{"formula": "amorphous In-Ga-O with In:Ga = 1:1", "case": "H atom (no metal; nearest O at 2.08 and 2.45 Å; H at 0.760 Å) at an O vacancy holding two H (charge +1; as H2; the missing O was bonded to 1 In and 2 Ga; nearest metals Ga at 1.8 Å, In at 2.1 Å, Ga at 3.0 Å, Ga at 3.0 Å and Ga at 3.2 Å)", "xc": "r²SCAN", "remark": "a learned potential made the glass; it may ionize in a larger cell; this form is never the stable one in HSE06", "N_s↑ − N_s↓ in the atom's PAW sphere [electrons]": 0.018}
{"formula": "the reaction CH3C(O)2CHC(CH3)O* → acac* + O* on Rh(111)", "case": "acac: acetylacetonate", "xc": "harmonic transition-state theory on r2SCAN+rVV10//rev-vdW-DF2", "remark": "the same calculation in rev-vdW-DF2 missed its lab check on barriers; the slab's lower magnetic state isn't used", "log10(k_1/s⁻¹), forward step, T = 200 °C": 11.4, "log10(k_1/s⁻¹), forward step, T = 300 °C": 11.5, "log10(k_1/s⁻¹), forward step, T = 400 °C": 11.6, "log10 of the reverse rate constant in s⁻¹ at 300 °C, per site at unit coverages": 2.9}
{"formula": "diamond-cubic Ge", "sg": "Fd-3m", "case": "C on Ge's site, neutral, 1e20 defects/cm³", "xc": "r2SCAN + T-matrix and Boltzmann transport", "remark": "this method missed its lab check", "mean rate of pure mass-difference scattering of phonons by defects at 0.5 THz [ns⁻¹]": 0.0074, "mean rate of pure mass-difference scattering of phonons by defects at 1 THz [ns⁻¹]": 0.12, "mean rate of pure mass-difference scattering of phonons by defects at 1.5 THz [ns⁻¹]": 0.68, "mean rate of pure mass-difference scattering of phonons by defects at 2 THz [ns⁻¹]": 4.0, "mean rate of pure mass-difference scattering of phonons by defects at 3 THz [ns⁻¹]": 26, "mean rate of pure mass-difference scattering of phonons by defects at 4 THz [ns⁻¹]": 38}
{"formula": "intermediate in the aqueous cleavage of the Si-O bond of Si(OH)3-OH by H3PO4 with H3O⁺", "case": "3 further explicit waters, etchant at 1 mol/L, its parts already together, associative path; at this point: adduct", "xc": "ωB97M-V/SMD//B3LYP-D4", "Wiberg bond index of the Si–O bond to the leaving group": 0.38, "intrinsic atomic orbital (IAO) charge on the Si center [e]": 1.90, "IAO charge on the leaving O [e]": -0.70}
{"formula": "bare Mo(110)", "case": "reaction C5H13O2Si* + H2O → C5H14O2Si + OH* at a full inhibitor layer of trimethoxy(propyl)silane (bound by Si(nPr)(OMe)3 → SiC5H13O2* + CH2O* + ½ H2; 2.0 per nm²), 1.54 nm² cell, gas at 10 Pa", "xc": "transition-state theory on rev-vdW-DF2//r2SCAN+rVV10", "remark": "r2SCAN+rVV10 missed its lab check on layers' densities and losses; other bonds change too", "Arrhenius activation energy for desorption of the gaseous product at 250 °C [eV]": 1.16, "log10 k_des (k_des in s⁻¹) for the gaseous product at 250 °C": 10.2}
{"formula": "Ge-H scission by HF (aq., Ge(SiH3)2(OH)-H cluster for SiGe)", "case": "3 extra explicit H2O, [etchant] = 1 M, direct, adduct-free alternative to the lowest pathway found", "xc": "r2SCAN-D4/SMD//B3LYP-D4", "remark": "this method missed its lab check; ωB97M-V's barriers for Ge and SiGe are far above those from measured etch rates", "Gibbs free energy of activation ΔG‡ at 25 °C for the greatest climb from the reactants or any previously reached minimum [kJ mol⁻¹]": 105.3}
{"formula": "Ru (0001), bare", "case": "reaction TiCl4 → TiCl4* (between the inhibitors) at a full inhibitor layer of butanethiol (bound by BuSH → C4H9S* + ½ H2; 5.7 per nm²), less one molecule per cell,, A = 1.57 nm², P = 10 Pa", "xc": "transition-state theory on optB88-vdW//r2SCAN+rVV10", "remark": "not checked against measurements; each molecule is taken to wait as the bound ion; from a constrained structure, not a true saddle; the adsorbed precursor is ionized, so this holds only at about one per cell; the inhibitors move aside, over an unknown barrier; the top may be a constrained point on the way into the layer; with estimated vibrations", "common logarithm of the net per-site reaction rate in s⁻¹ at 150 °C, competition from other reactions ignored": 2.4, "common logarithm of the net per-site reaction rate in s⁻¹ at 250 °C, competition from other reactions ignored": 2.0, "common logarithm of the net per-site reaction rate in s⁻¹ at 350 °C, competition from other reactions ignored": 0.9}
{"formula": "Pt (111), bare", "case": "reaction Hf(NMe2)4 → Hf(NMe2)3* + NMe2* (Hf(NMe2)4 = tetrakis(dimethylamido)hafnium) at a full inhibitor layer of 3-hexyne (bound by hexyne → C6H9* + ½ H2; 3.0 per nm²), slab cell with a surface area of 1.67 nm²", "xc": "rev-vdW-DF2//r2SCAN+rVV10", "remark": "not checked against measurements; from a constrained structure, not a true saddle", "transition-state energy relative to the separated reactants [eV]": 3.98, "activation barrier relative to the adsorbed state [eV]": 4.63, "shift of the transition-state energy by the inhibitor, inhibited less uninhibited surface, each at its best site [eV]": 6.54}
{"formula": "single substitutional Sn impurity in the surface plane of Ir(111)", "xc": "BEEF-vdW on rescaled rev-vdW-DF2 geometries", "remark": "the same calculation in rev-vdW-DF2 missed its lab check on pure metals", "ΔE_sub for host + α-Sn(s) → Sn-substituted host + Ir(s) [eV]": -1.32, "segregation energy relative to the equivalent site 4.4 Å below the surface (negative if this site is favored) [eV]": -2.02}
{"formula": "ZrAl3", "sg": "I4/mmm", "case": "(103) surface, outer planes as cut: Zr/Al/Al/Al at depths of 0.0/0.4/0.8/1.2 Å, axes: 4.0 × 4.0 × 17.3 Å", "lab value": "ZrAl3 (phase not stated): work function 3.31 eV (1400 K, approximate)", "xc": "optB88-vdW//rev-vdW-DF2", "remark": "not checked against measurements", "E_vac − E_F [eV]": 3.8}
{"formula": "single O vacancy in the near-interface region of an amorphous Al2O3/(-201)-oriented β-Ga2O3 structure", "case": "a-Al2O3 side, 3.4 Å from interface 2, site with 3 Al nearest neighbors", "xc": "r²SCAN", "remark": "one site in one model; a nearby site is lower; a lower state of another sort isn't counted; a lower structure may be missing; the same calculation in HSE06 missed its lab check", "U_eff = E(q+1) + E(q−1) − 2E(q) at q = +1 [eV]": -0.82}
{"formula": "wurtzite-type ZnO with sodium substituted on 8.33% and yttrium on 8.33% of the cation sites", "case": "fully relaxed, single Zn40Na4Y4O48 SQS", "xc": "PBEsol", "remark": "the same calculation in r2SCAN+rVV10 missed its lab check", "ion-clamped dielectric constant perpendicular to c": 4.75, "ε_∞,∥": 4.79}